DFT results

intermetallic CaLa2In9 (space group P4/mmm), neutral vacancy on the lanthanum sublattice (VLa), 24-atom cell / DFT (r2SCAN) / average outward displacement of the defect's nearest neighbors: -0.119 Å / largest atomic shift in the host crystal: 0.202 Å
zinc chromium aluminum oxide Zn2CrAl3O8 (space group R-3m), neutral chromium-on-zinc antisite defect (CrZn), 28-atom cell / DFT (r2SCAN) / average outward displacement of the defect's nearest neighbors: 0.037 Å / largest atomic shift in the host crystal: 0.069 Å
intermetallic PtCu2Al (space group I-4m2), neutral copper-on-aluminum antisite defect (CuAl), 32-atom cell / DFT (r2SCAN) / average outward displacement of the defect's nearest neighbors: -0.013 Å / largest atomic shift in the host crystal: 0.044 Å
Pb4Sn3Se2Te5 (space group Cm), neutral vacancy on the tellurium sublattice (VTe) (site 5 of 5), 42-atom cell / DFT (PBEsol) / average outward displacement of the defect's nearest neighbors: -0.147 Å / largest atomic shift in the host crystal: 0.345 Å
antifluorite Li2S (space group Fm-3m), neutral vacancy on the lithium sublattice (VLi), 48-atom cell / DFT (PBEsol) / average outward displacement of the defect's nearest neighbors: 0.121 Å / largest atomic shift in the host crystal: 0.165 Å
intermetallic Pt5Cu3 (space group P1), neutral platinum-on-copper antisite defect (PtCu) (site 1 of 3), 24-atom cell / DFT (r2SCAN) / average outward displacement of the defect's nearest neighbors: 0.028 Å / largest atomic shift in the host crystal: 0.061 Å
lanthanum scandium palladium oxide La2ScPdO6 (space group C2/m), neutral vacancy on the oxygen sublattice (VO) (3-fold site), 30-atom cell / DFT (r2SCAN) / average outward displacement of the defect's nearest neighbors: -0.025 Å / largest atomic shift in the host crystal: 0.468 Å
intermetallic Pd12CuSn3 (space group P4/mmm), neutral copper-on-palladium antisite defect (CuPd) (site 2 of 5), 32-atom cell / DFT (r2SCAN) / average outward displacement of the defect's nearest neighbors: -0.040 Å / largest atomic shift in the host crystal: 0.067 Å
half-Heusler LiZnAs, neutral lithium-on-zinc antisite defect (LiZn), 48-atom cell / DFT (r2SCAN) / average outward displacement of the defect's nearest neighbors: 0.054 Å / largest atomic shift in the host crystal: 0.054 Å
intermetallic Ta11Mo5 (space group Pm), neutral vacancy on the tantalum sublattice (VTa) (site 5 of 8), 32-atom cell / DFT (r2SCAN) (remark: doubtful: a label or description may not fit the structure that was computed) / average outward displacement of the defect's nearest neighbors: -0.041 Å
intermetallic YPdGa2 (space group Cmcm), neutral yttrium-on-palladium antisite defect (YPd), 32-atom cell / DFT (r2SCAN) / average outward displacement of the defect's nearest neighbors: 0.155 Å / largest atomic shift in the host crystal: 0.285 Å
Sn5Ge3Si4 (space group P1), neutral vacancy on the germanium sublattice (VGe) (next to 1 Ge, 2 Si and 1 Sn), 24-atom cell / DFT (r2SCAN) / average outward displacement of the defect's nearest neighbors: -0.558 Å / largest atomic shift in the host crystal: 2.005 Å
molybdenum oxide MoO3 (space group Pnna), neutral vacancy on the oxygen sublattice (VO) (next to 1 Mo), 32-atom cell / DFT (r2SCAN) / average outward displacement of the defect's nearest neighbors: 0.400 Å / largest atomic shift in the host crystal: 0.740 Å
strontium magnesium rhodium germanide Sr2MgRh4Ge3 (space group P-4m2), neutral vacancy on the germanium sublattice (VGe) (5-fold site), 30-atom cell / DFT (r2SCAN) / average outward displacement of the defect's nearest neighbors: 0.027 Å / largest atomic shift in the host crystal: 0.240 Å
intermetallic Sc12TiIn3 (space group P4/mmm), neutral titanium-on-scandium antisite defect (TiSc) (site 3 of 5), 32-atom cell / DFT (r2SCAN) / average outward displacement of the defect's nearest neighbors: -0.063 Å / largest atomic shift in the host crystal: 0.101 Å
zinc vanadium oxide ZnV2O6 (space group Amm2), neutral zinc-on-vanadium antisite defect (Zn_V) (7-fold site), 36-atom cell / DFT (r2SCAN) (remark: doubtful: the result may have an error that comes from the set-up or the analysis) / average outward displacement of the defect's nearest neighbors: 0.392 Å
titanium gold arsenide Ti6AuAs2 (space group P31m), neutral vacancy on the titanium sublattice (VTi) (11-fold site), 27-atom cell / DFT (r2SCAN) / average outward displacement of the defect's nearest neighbors: -0.218 Å / largest atomic shift in the host crystal: 2.527 Å
intermetallic MgPt6Bi (space group P4/mmm), neutral vacancy on the magnesium sublattice (VMg), 32-atom cell / DFT (r2SCAN) / average outward displacement of the defect's nearest neighbors: -0.057 Å / largest atomic shift in the host crystal: 0.083 Å
intermetallic In5Ga2Sn4 (space group C2/m), neutral vacancy on the gallium sublattice (VGa), 33-atom cell / DFT (r2SCAN) / average outward displacement of the defect's nearest neighbors: -0.132 Å / largest atomic shift in the host crystal: 0.752 Å
zinc titanium fluoride ZnTiF6 (space group P-31c), neutral vacancy on the titanium sublattice (VTi), 48-atom cell / DFT (PBEsol) / average outward displacement of the defect's nearest neighbors: -0.116 Å / largest atomic shift in the host crystal: 1.152 Å
Ca5TaN4F2 (space group Amm2), neutral vacancy on the calcium sublattice (VCa) (5-fold site), 36-atom cell / DFT (r2SCAN) / average outward displacement of the defect's nearest neighbors: 0.089 Å / largest atomic shift in the host crystal: 1.618 Å
hafnium titanium molybdenum nitride Hf2TiMo3N6 (space group P1), neutral vacancy on the hafnium sublattice (VHf) (site 2 of 2), 36-atom cell / DFT (r2SCAN) / average outward displacement of the defect's nearest neighbors: 0.090 Å / largest atomic shift in the host crystal: 0.226 Å
GaAl7As4Sb4 (space group R3m), neutral As vacancy (site 1 of 4), 48-atom cell / DFT (r2SCAN) / average outward displacement of the defect's nearest neighbors: -0.152 Å / largest atomic shift in the host crystal: 0.531 Å
intermetallic Nb13Rh3 (space group Amm2), neutral vacancy on the niobium sublattice (VNb) (site 5 of 7), 32-atom cell / DFT (r2SCAN) / average outward displacement of the defect's nearest neighbors: -0.049 Å / largest atomic shift in the host crystal: 0.100 Å
IrCuAl2 (space group Cmme), neutral Al-on-Cu antisite, 32-atom cell / DFT (r2SCAN) / average outward displacement of the defect's nearest neighbors: 0.020 Å / largest atomic shift in the host crystal: 0.129 Å
intermetallic Ti5Ga3 (space group C2/c), neutral vacancy on the gallium sublattice (VGa) (next to 2 Ga and 8 Ti), 32-atom cell / DFT (r2SCAN) / average outward displacement of the defect's nearest neighbors: -0.024 Å / largest atomic shift in the host crystal: 0.139 Å
strontium zinc oxide Sr2ZnO3 (space group Immm), neutral vacancy on the oxygen sublattice (VO) (next to 2 Zn), 30-atom cell / hybrid DFT (HSE06) / average outward displacement of the defect's nearest neighbors: -0.100 Å / largest atomic shift in the host crystal: 0.104 Å
Na2FeGeS4 (space group I-4), neutral vacancy on the germanium sublattice (VGe), 32-atom cell / DFT (r2SCAN) / average outward displacement of the defect's nearest neighbors: 0.104 Å / largest atomic shift in the host crystal: 0.755 Å
Ni2PO5 (space group Fddd), neutral nickel-on-phosphorus antisite defect (NiP), 32-atom cell / DFT (PBEsol) / average outward displacement of the defect's nearest neighbors: 0.202 Å / largest atomic shift in the host crystal: 0.271 Å
manganese nickel germanide Mn2NiGe (space group P4/mmm), neutral manganese-on-germanium antisite defect (MnGe), 32-atom cell / DFT (r2SCAN) / average outward displacement of the defect's nearest neighbors: 0.029 Å / largest atomic shift in the host crystal: 0.093 Å
intermetallic Pt2PdZn4 (space group I4/mmm), neutral vacancy on the palladium sublattice (VPd), 28-atom cell / DFT (r2SCAN) / average outward displacement of the defect's nearest neighbors: -0.053 Å / largest atomic shift in the host crystal: 0.057 Å
CdHg6ZnS8 (space group P-42m), neutral Hg vacancy (site 1 of 3), 32-atom cell / DFT (r2SCAN) / average outward displacement of the defect's nearest neighbors: -0.170 Å / largest atomic shift in the host crystal: 0.174 Å